Computed values

r²SCAN+D4 run on ClO3Rb (#160) (remark: the highest polar mode's) finished: TO phonon at Γ = 946 cm⁻¹
r²SCAN+rVV10 run on chalcopyrite P2SnZn (#122) (remark: the highest polar mode's) finished: TO phonon at Γ = 360 cm⁻¹
revPBE run on GdFeO3 (Pnma) (remark: the highest polar mode's) finished: TO phonon at Γ = 487 cm⁻¹
r²SCAN+D4 run on spinel ZnGa2O4 (Fd-3m) (remark: the highest polar mode's) finished: TO phonon at Γ = 566 cm⁻¹
r²SCAN run on GeLi2O3 (#36) (remark: the highest polar mode's) finished: TO phonon at Γ = 810 cm⁻¹
BEEF-vdW run on cubic SnTe (remark: negative for an imaginary frequency, so the structure is unstable in this method) finished: TO phonon at Γ = -58.3 cm⁻¹; vs experiment: zone-centre TO phonon = 3.2 meV (rock salt, 4 K)
r²SCAN+U run on M-type hexaferrite BaFe12O19 (remark: the highest polar mode's) finished: TO phonon at Γ = 687 cm⁻¹
rVV10 run on rock-salt OSr (#225) finished: TO phonon at Γ = 211 cm⁻¹; vs experiment: zone-centre TO phonon = 227 cm⁻¹
GGA-PBEsol run on Bi2MnTe4 (R-3m) (remark: the highest polar mode's) finished: TO phonon at Γ = 149 cm⁻¹
MS2 run on NiO (#225) finished: TO phonon at Γ = 384 cm⁻¹; vs experiment: zone-centre TO phonon = 401 cm⁻¹ (NaCl type)
r²SCAN+rVV10 run on cubic Co3O4 (remark: the highest polar mode's) finished: TO phonon at Γ = 661 cm⁻¹
revPBE+D3 run on InTe (Fm-3m) finished: TO phonon at Γ = 97.4 cm⁻¹
HSE06+D3 run on bromellite (BeO) (remark: the highest polar mode's) finished: TO phonon at Γ = 768 cm⁻¹; vs experiment: zone-centre TO phonon = 684 cm⁻¹ (wurtzite, single crystal, A1)
rVV10 run on rock-salt KCl (Fm-3m) finished: TO phonon at Γ = 154 cm⁻¹; vs experiment: zone-centre TO phonon = 4.47 THz
SCAN run on rock-salt SSr (#225) finished: TO phonon at Γ = 194 cm⁻¹; vs experiment: zone-centre TO phonon = 185 cm⁻¹
revPBE+D3 run on ilmenite NiO3Ti (remark: D3 may have made this false; the highest polar mode's) finished: TO phonon at Γ = 642 cm⁻¹